Q: What does PBEsol ΔSCF on HSE06 geometries give for a C atom (bonded to 1 C at 1.56 Å and 3 Si at 1.92 to 1.95 Å; 1.7 Å from the defect's centre; 2.4 Å into the 4H-SiC from the interface) at a Si vacancy (charge +1; spin moment 1 μB; 3.8 Å into the 4H-SiC from the interface) in a stack of SiO2/4H-SiC(11-20) (remark: atoms' shifts narrowly missed their lab check; one small model of the interface; atoms move off their sites)?
A: The ΔE_B^initial(C 1s) vs. the same atom without the defect is 1.11 eV and the final-state component of the C 1s CLS vs. the same atom in the defect-free cell is -0.11 eV.

Task: estimate the r2SCAN ΔSCF on r2SCAN+rVV10 geometries result for a C atom (bonded to H, N and C; one of 2 alike) of intact adsorbed pyridine on bare zinc-blende ZnS(110) (adsorption density 0.82 nm⁻²) (remark: not checked against measurements).
Answer: initial-state part of the C 1s shift (relative to C bonded to H, N and C in gaseous pyridine) 1.66 eV

Task: estimate the r2SCAN ΔSCF on r2SCAN+rVV10 geometries result for a C atom (bonded to 2 H, C and Si) of intact adsorbed Si(nPr)(OMe)3 on pristine Mo(110) (adsorption density 0.65 nm⁻²) (remark: not checked against measurements; at best metastable, as a reacted form is lower).
Answer: initial-state part of the C 1s shift (relative to C bonded to 2 H, C and Si in gaseous Si(nPr)(OMe)3, after adding the adsorbate-free surface's work function) 2.32 eV

Task: estimate the r2SCAN ΔSCF on r2SCAN+rVV10 geometries result for a C atom (in C5H5Co; bonded to H, 2 C and Co; one of 5 alike) of reacted CoCp(CO)2 (split into C5H5Co (on Si and Ti), CO (on Ti) and CO (on Si and Ti)) on pristine C54 TiSi2(001) (adsorption density 0.64 nm⁻²) (remark: not checked against measurements; the thin slab distorts; the surface is metastable, as it has a lower form; other products may be lower).
Answer: initial-state part of the C 1s shift (relative to C bonded to H, 2 C and Co in gaseous CoCp(CO)2, after adding the adsorbate-free surface's work function) -0.42 eV

Q: What does r2SCAN ΔSCF on r2SCAN+rVV10 geometries give for a C atom (bonded to O and Co) of intact adsorbed CoCp(CO)2 on pristine GaN(10-10) (adsorption density 1.01 nm⁻²) (remark: not checked against measurements)?
A: The initial-state part of the C 1s shift (relative to C bonded to O and Co in gaseous CoCp(CO)2) is 1.01 eV.

Q: What does r2SCAN ΔSCF give for the C_{O}–Li_{Ga} pair in beta-Ga2O3 (charge +2, on the O site with 3 Ga at 1.84 to 1.94 Å, the O site with 4 Ga at 1.87 to 2.07 Å and the Ga site with 6 O at 1.94 to 2.08 Å, atom: C with 2 O at 1.29 to 1.30 Å, 1 Ga at 2.12 Å and 1 Li at 2.39 Å, part of the defect) (remark: such values missed their lab check)?
A: The initial-state C 1s binding-energy shift with respect to the C interstitial with charge +4 is -2.77 eV.